{"compound": "BN", "space_group": "F-43m", "system": "C on N's site next to C on N's site, charge +1, spin 1/2, about C2v symmetry, nucleus: B with 4 N at 1.54 to 1.56 Å, 3.83 Å from the atom with the most spin, mean of 2 alike", "method": "r2SCAN on HSE06 geometries", "CQ(¹¹B) [MHz]": 0.10, "spin density integrated over the atom's Voronoi cell [electrons]": 0.010}